## Zr4ZnGa (I422)
r2SCAN results
modulus of rigidity (G): 50.0 GPa
E: 130 GPa
Poisson's coefficient ν: 0.30
ρ_calc: 6.87 g cm⁻³
bulk modulus −V(∂P/∂V): 107 GPa
universal anisotropy index (5G_V/G_R + K_V/K_R − 6): 0.54

## Y2AgSe (yttrium silver selenide) (Cmcm)
r2SCAN results
modulus of rigidity (G): 32.7 GPa
E: 85.8 GPa
Poisson's coefficient ν: 0.31
ρ_calc: 6.17 g cm⁻³
bulk modulus −V(∂P/∂V): 75.8 GPa
universal anisotropy index (5G_V/G_R + K_V/K_R − 6): 1.4

## intermetallic Ba3Pt2 (R-3m)
r²SCAN+rVV10 results
modulus of rigidity (G): 6.0 GPa
E: 16.3 GPa
Poisson's coefficient ν: 0.36
ρ_calc: 6.70 g cm⁻³
bulk modulus −V(∂P/∂V): 19.4 GPa
universal anisotropy index (5G_V/G_R + K_V/K_R − 6): 5.1

## Y3Mg3PtCuGa (P-6)
r2SCAN results
modulus of rigidity (G): 28.2 GPa
E: 74.5 GPa
Poisson's coefficient ν: 0.32
ρ_calc: 5.66 g cm⁻³
bulk modulus −V(∂P/∂V): 69.4 GPa
universal anisotropy index (5G_V/G_R + K_V/K_R − 6): 1.5

## Sr3Zn4Si4 (Immm)
r2SCAN results
modulus of rigidity (G): 47.4 GPa
E: 113 GPa
Poisson's coefficient ν: 0.20
ρ_calc: 4.48 g cm⁻³
bulk modulus −V(∂P/∂V): 60.7 GPa
universal anisotropy index (5G_V/G_R + K_V/K_R − 6): 0.24

## Sc3Ni4 (R-3)
r2SCAN results
modulus of rigidity (G): 30.6 GPa
E: 84.4 GPa
Poisson's coefficient ν: 0.38
ρ_calc: 5.89 g cm⁻³
bulk modulus −V(∂P/∂V): 117 GPa
universal anisotropy index (5G_V/G_R + K_V/K_R − 6): 0.35

## intermetallic Ti2V5Mo4 (C2/m)
r2SCAN results
modulus of rigidity (G): 38.7 GPa
E: 109 GPa
Poisson's coefficient ν: 0.41
ρ_calc: 7.58 g cm⁻³
bulk modulus −V(∂P/∂V): 192 GPa
universal anisotropy index (5G_V/G_R + K_V/K_R − 6): 5.1

## intermetallic Th3Pt4 (R-3)
r2SCAN results
modulus of rigidity (G): 28.2 GPa
E: 79.1 GPa
Poisson's coefficient ν: 0.40
ρ_calc: 15.4 g cm⁻³
bulk modulus −V(∂P/∂V): 135 GPa
universal anisotropy index (5G_V/G_R + K_V/K_R − 6): 0.35